Simulation summary

Calculations on the Σ3 (441)/(225) ATGB with a [1-10] tilt axis in bcc-W with r²SCAN (remark: not checked against measurements) yield a Griffith work of fracture to the crystal's plain, relaxed surfaces of 5.31 J/m² and a single-crystal cleavage work parallel to the boundary planes of 7.69 J/m².

With r²SCAN, we obtain for the Σ41 (910)[001] symmetric tilt grain boundary in bcc Nb (remark: not checked against measurements; may depend on the cell's size) a Griffith work of fracture to the crystal's plain, relaxed surfaces of 4.26 J/m².

Calculations on the Σ13 (431)[-111] symmetric tilt grain boundary in rock-salt TiN with r²SCAN (remark: not checked against measurements) yield a Griffith work of fracture to the crystal's plain, relaxed surfaces of 3.39 J/m² and a single-crystal cleavage work parallel to the boundary planes of 5.87 J/m².

Calculations on the Σ83 (735)[11-2] symmetric tilt grain boundary in rock-salt TiC with r²SCAN (remark: not checked against measurements) yield a Griffith work of fracture to the crystal's plain, relaxed surfaces of 5.78 J/m² and a single-crystal cleavage work parallel to the boundary planes of 8.61 J/m².

With r²SCAN, we obtain for the (22-43) twin boundary in WC-type TaN (remark: not checked against measurements) a Griffith work of fracture to the crystal's plain, relaxed surfaces of 3.59 J/m² and a single-crystal cleavage work parallel to the boundary planes of 6.94 J/m².

With r²SCAN, we obtain for the Σ57 [-111](871) symmetric tilt GB in body-centered cubic tantalum (remark: not checked against measurements; may depend on the cell's size) a Griffith work of fracture to the crystal's plain, relaxed surfaces of 4.45 J/m².

With r²SCAN, we obtain for the Σ9 (111)/(-1-15)[1-10] asymmetric tilt grain boundary in diamond-cubic Ge (remark: not checked against measurements) a Griffith work of fracture to the crystal's plain, relaxed surfaces of 2.03 J/m² and a single-crystal cleavage work parallel to the boundary planes of 2.63 J/m².

Calculations on (11-21)[1-100] STGB in hcp Os with r²SCAN (remark: not checked against measurements) yield a Griffith work of fracture to the crystal's plain, relaxed surfaces of 7.22 J/m² and a single-crystal cleavage work parallel to the boundary planes of 8.53 J/m².

With r²SCAN, we obtain for the Σ17 (223)[1-10] symmetric tilt grain boundary in rock-salt MgO (remark: not checked against measurements) a Griffith work of fracture to the crystal's plain, relaxed surfaces of 4.61 J/m² and a single-crystal cleavage work parallel to the boundary planes of 7.00 J/m².

With r²SCAN, we obtain for a twin boundary parallel to (-101) in β-phase Ga2O3 (remark: not checked against measurements) a Griffith work of fracture to the crystal's plain, relaxed surfaces of 1.96 J/m² and a single-crystal cleavage work parallel to the boundary planes of 3.10 J/m².

Calculations on the Σ5 (210)[001] symmetric tilt grain boundary in rock-salt HfN with r²SCAN (remark: not checked against measurements) yield a Griffith work of fracture to the crystal's plain, relaxed surfaces of 2.80 J/m² and a single-crystal cleavage work parallel to the boundary planes of 4.58 J/m².

Calculations on the Σ3 (552)/(112)[1-10] asymmetric tilt grain boundary in bcc Fe with r²SCAN (remark: not checked against measurements; r2SCAN probably overstates its magnetism) yield a Griffith work of fracture to the crystal's plain, relaxed surfaces of 3.99 J/m².

Calculations on the Σ9 (552)/(-1-12) asymmetric tilt CSL boundary about the [1-10] axis in fcc Rh with r²SCAN (remark: not checked against measurements) yield a Griffith work of fracture to the crystal's plain, relaxed surfaces of 3.87 J/m² and a single-crystal cleavage work parallel to the boundary planes of 5.18 J/m².

With r²SCAN, we obtain for the Σ11 (332)[1-10] symmetric tilt grain boundary in diamond-cubic C (remark: not checked against measurements) a Griffith work of fracture to the crystal's plain, relaxed surfaces of 10.80 J/m² and a single-crystal cleavage work parallel to the boundary planes of 13.17 J/m².

Calculations on the Σ7 (41-50)[0001] symmetric tilt grain boundary in hcp Zr with r²SCAN (remark: not checked against measurements; r2SCAN puts another bulk phase lower; a lower structure may exist; may depend on the cell's size; the boundary is a wide layer) yield a Griffith work of fracture to the crystal's plain, relaxed surfaces of 3.20 J/m².

Calculations on the (33-62) twin boundary in WC-type MoP with r²SCAN (remark: not checked against measurements) yield a Griffith work of fracture to the crystal's plain, relaxed surfaces of 3.19 J/m² and a single-crystal cleavage work parallel to the boundary planes of 5.00 J/m².

Calculations on Σ3 (11-1)/(-1-15)[1-10] asymmetric tilt grain boundary in fcc Ag with r²SCAN (remark: not checked against measurements; a lower structure may exist; may depend on the cell's size; the boundary is a wide layer) yield a Griffith work of fracture to the crystal's plain, relaxed surfaces of 1.59 J/m².

Calculations on the Σ39 (752)[-111] symmetric tilt grain boundary in CsCl-type RuAl with r²SCAN (remark: not checked against measurements) yield a Griffith work of fracture to the crystal's plain, relaxed surfaces of 3.66 J/m² and a single-crystal cleavage work parallel to the boundary planes of 5.33 J/m².

With r²SCAN, we obtain for the (30-34)[1-210] symmetric tilt grain boundary in hcp Re (remark: not checked against measurements; may depend on the cell's size) a Griffith work of fracture to the crystal's plain, relaxed surfaces of 5.76 J/m².

With r²SCAN, we obtain for the Σ41 (910)[001] symmetric tilt grain boundary in fcc Al (remark: not checked against measurements; may depend on the cell's size) a Griffith work of fracture to the crystal's plain, relaxed surfaces of 1.64 J/m².